transition-state theory on RPBE//r2SCAN+rVV10 run on Si(100)-(2×1) fully terminated by H–Si–Si–OH dimers, all oriented the same way along the row, reaction O-H* + SiCl4 → O-SiCl3* + HCl (first ligand exchange), in-plane supercell area of 1.18 nm² (remark: r2SCAN+rVV10 missed its lab check on barriers) finished: log10 of the gas-surface reaction rate per available site (s⁻¹) at a reactant partial pressure of 1 Torr and 100 °C = -17.9, log10 of the gas-surface reaction rate per available site (s⁻¹) at a reactant partial pressure of 1 Torr and 200 °C = -14.0, log10 of the gas-surface reaction rate per available site (s⁻¹) at a reactant partial pressure of 1 Torr and 300 °C = -11.5, log10 of the gas-surface reaction rate per available site (s⁻¹) at a reactant partial pressure of 1 Torr and 400 °C = -9.6
transition-state theory on r2SCAN+rVV10 run on α-cristobalite SiO2(101) with 4.9 single silanols per nm², reaction B-O-H* + HfCl4 → B-O-HfCl3* + HCl (next cycle's ligand exchange; following O-H* + BCl3 → O-BCl2* + HCl and then O-BCl2* + H2O → O-BCl(OH)* + HCl and then O-BCl(OH)* + H2O → O-B(OH)2* + HCl; the grafted B is bonded to one O of the surface), 1.63 nm² cell (remark: this method missed its lab check on barriers; the products lie above the transition state) finished: log10 of the rate in s⁻¹ per unoccupied site for gas-phase reactant at 1 Torr crossing the barrier at 400 °C = 4.1, log10 of the rate coefficient in s⁻¹ for crossing the barrier out of the adsorbed state at 100 °C = 5.4, log10 of the rate coefficient in s⁻¹ for crossing the barrier out of the adsorbed state at 200 °C = 7.0, log10 of the rate coefficient in s⁻¹ for crossing the barrier out of the adsorbed state at 300 °C = 8.1, log10 of the rate coefficient in s⁻¹ for crossing the barrier out of the adsorbed state at 400 °C = 8.8